Computed values

KTaSe2 [P-6m2] by PET-OMat-S+D3(BJ) (machine-learned potential) => elastic constant C44 42.73 GPa, Poisson's ratio (Hill average) 0.236, longitudinal speed of sound in a polycrystal 4.309 km/s, transverse speed of sound in a polycrystal 2.532 km/s, elastic Debye temperature 298.3 K
strontium scandium tantalum oxide Sr2ScTaO6 [P4/mmm] by SevenNet-0 (machine-learned potential) => elastic constant C44 78.81 GPa, Poisson's ratio (Hill average) 0.257, longitudinal speed of sound in a polycrystal 6.624 km/s, transverse speed of sound in a polycrystal 3.790 km/s, elastic Debye temperature 524.6 K
B1 Na1 O4 Ti1 [I-4] by PET-OMat-S (machine-learned potential) => elastic constant C44 29.04 GPa, Poisson's ratio (Hill average) 0.263, longitudinal speed of sound in a polycrystal 6.367 km/s, transverse speed of sound in a polycrystal 3.610 km/s, elastic Debye temperature 507.4 K
HgSnAs2 [I-42d] by PBEsol => elastic constant C44 32.56 GPa, Poisson's ratio (Hill average) 0.310, longitudinal speed of sound in a polycrystal 3.550 km/s, transverse speed of sound in a polycrystal 1.862 km/s, elastic Debye temperature 203.9 K
ZrPt2Cu [I4/mmm] by SevenNet-0 (machine-learned potential) => elastic constant C44 47.91 GPa, Poisson's ratio (Hill average) 0.413, longitudinal speed of sound in a polycrystal 4.243 km/s, transverse speed of sound in a polycrystal 1.635 km/s, elastic Debye temperature 218.4 K
In3GaS3Se3 [R3] by SevenNet-l3i5 (machine-learned potential) => elastic constant C44 5.96 GPa, Poisson's ratio (Hill average) 0.417, longitudinal speed of sound in a polycrystal 3.842 km/s, transverse speed of sound in a polycrystal 1.450 km/s, elastic Debye temperature 170.1 K
Sr3PBr3 [Pm-3m] by HSE06 => elastic constant C44 15.03 GPa, Poisson's ratio (Hill average) 0.237, longitudinal speed of sound in a polycrystal 4.056 km/s, transverse speed of sound in a polycrystal 2.382 km/s, elastic Debye temperature 242.4 K
AgCu2Al2 intermetallic [P3m1] by PET-MAD-S 1.6 (machine-learned potential) => elastic constant C44 48.99 GPa, Poisson's ratio (Hill average) 0.284, longitudinal speed of sound in a polycrystal 5.296 km/s, transverse speed of sound in a polycrystal 2.907 km/s, elastic Debye temperature 391.2 K
YAuInGa4 intermetallic [P4/mmm] by SevenNet-0 (machine-learned potential) => elastic constant C44 5.35 GPa, Poisson's ratio (Hill average) 0.437, longitudinal speed of sound in a polycrystal 3.108 km/s, transverse speed of sound in a polycrystal 1.039 km/s, elastic Debye temperature 128.3 K
francium thallium indium bromide Fr2TlInBr6 [Fm-3m] by PBEsol+D3(BJ)-ATM+SOC => elastic constant C44 3.71 GPa, Poisson's ratio (Hill average) 0.345, longitudinal speed of sound in a polycrystal 2.399 km/s, transverse speed of sound in a polycrystal 1.167 km/s, elastic Debye temperature 118.0 K
barium strontium scandium oxide Ba2SrSc4O9 [R-3m] by rigid-ion Morse (force field) => elastic constant C44 47.66 GPa, highest zone-centre vibration of the computed cell 854.1 cm⁻¹, Poisson's ratio (Hill average) 0.288, longitudinal speed of sound in a polycrystal 6.595 km/s, transverse speed of sound in a polycrystal 3.600 km/s, elastic Debye temperature 490.7 K
LaYGa2Zn2 intermetallic [P-3m1] by PET-OMat-S (machine-learned potential) => elastic constant C44 46.92 GPa, Poisson's ratio (Hill average) 0.215, longitudinal speed of sound in a polycrystal 4.529 km/s, transverse speed of sound in a polycrystal 2.728 km/s, elastic Debye temperature 321.0 K
ordered Sr0.5Ca0.5AuGa [P-3m1] by SevenNet-0 (machine-learned potential) => elastic constant C44 12.91 GPa, Poisson's ratio (Hill average) 0.355, longitudinal speed of sound in a polycrystal 2.977 km/s, transverse speed of sound in a polycrystal 1.413 km/s, elastic Debye temperature 164.2 K
Ag3AuO2 [R-3m] by MACE-MPA-0 (machine-learned potential) => elastic constant C44 4.71 GPa, Poisson's ratio (Hill average) 0.460, longitudinal speed of sound in a polycrystal 3.023 km/s, transverse speed of sound in a polycrystal 0.820 km/s, elastic Debye temperature 105.1 K
ordered Cd0.75Hg0.25S0.75Te0.25 [P3m1] by Stillinger-Weber (force field) => elastic constant C44 27.04 GPa, Poisson's ratio (Hill average) 0.284, longitudinal speed of sound in a polycrystal 4.047 km/s, transverse speed of sound in a polycrystal 2.223 km/s, elastic Debye temperature 246.1 K
lanthanum iridium oxide La6IrO12 [R-3] by PBEsol => elastic constant C44 53.08 GPa, largest spin moment on one atom 1.296 μB, Poisson's ratio (Hill average) 0.325, longitudinal speed of sound in a polycrystal 5.437 km/s, transverse speed of sound in a polycrystal 2.770 km/s, elastic Debye temperature 369.6 K
mercury silver indium selenide Hg2AgInSe4 [I-42m] by PBEsol => elastic constant C44 21.27 GPa, Poisson's ratio (Hill average) 0.375, longitudinal speed of sound in a polycrystal 3.218 km/s, transverse speed of sound in a polycrystal 1.439 km/s, elastic Debye temperature 159.0 K
lithium strontium copper oxide LiSr2CuO4 [P4/mmm] by PET-OMat-S+D3(BJ) (machine-learned potential) => elastic constant C44 52.02 GPa, Poisson's ratio (Hill average) 0.252, longitudinal speed of sound in a polycrystal 6.029 km/s, transverse speed of sound in a polycrystal 3.472 km/s, elastic Debye temperature 486.8 K
MoRhCu2 [P4/mmm] by HSE06 (remark: doubtful: it relaxed to a cell whose proportions differ from the given one's by over 8%) => elastic constant C44 49.78 GPa
La4CuIn intermetallic [P4/mmm] by PBEsol => elastic constant C44 19.33 GPa, Poisson's ratio (Hill average) 0.321, longitudinal speed of sound in a polycrystal 2.312 km/s, transverse speed of sound in a polycrystal 1.188 km/s, elastic Debye temperature 129.5 K
titanium gold indium nitride Ti4AuInN2 [P-6m2] by PET-OMat-S (machine-learned potential) => elastic constant C44 77.66 GPa, Poisson's ratio (Hill average) 0.268, longitudinal speed of sound in a polycrystal 5.671 km/s, transverse speed of sound in a polycrystal 3.193 km/s, elastic Debye temperature 438.2 K
CdAs2 (cadmium diarsenide) [I4_122] by PET-OMAD-S (machine-learned potential) => elastic constant C44 29.82 GPa, Poisson's ratio (Hill average) 0.303
Cl2 S1 Sr2 [P-3m1] by PET-OMat-S+D3(BJ) (machine-learned potential) => elastic constant C44 21.64 GPa, Poisson's ratio (Hill average) 0.279
CsLi5Bi2 [P3m1] by PET-MAD-S 1.6 (machine-learned potential) => elastic constant C44 5.18 GPa, Poisson's ratio (Hill average) 0.218, longitudinal speed of sound in a polycrystal 2.722 km/s, transverse speed of sound in a polycrystal 1.634 km/s, elastic Debye temperature 176.0 K